formula & space group & functional & Hill-averaged shear modulus GH [GPa] & E_Hill [GPa] & highest Gamma-point phonon wavenumber of the calculated cell [cm-1] & mixing enthalpy (reference states: Ca and Sr, both in space group Fm-3m) [meV per atom] & Poisson's ratio νH in the Hill approximation & longitudinal wave speed cL in a polycrystal [km s⁻¹] \\
\hline
intermetallic SrCa & P4/mmm, #123 & PET-OMAD-S (machine-learned potential) & 7.51 & 19.18 & 139.6 & 13.23 & 0.278 & 3.249 \\